Simulation summary

crystal  space group  case  functional  result
PbMgS2  R-3m  -  PET-MAD-S 1.6 (machine-learned potential)  heat of formation -1.16 eV/atom
HfTiNb2N4  P2/m  -0.5% uniaxial strain along [001]  LAK  electronic DOS in a window of about ±0.2 eV centered on the Fermi energy 0.391 states/eV per atom; strain energy 0.532 meV atom⁻¹; applied uniaxial stress (σ > 0 for tension) -1.783 GPa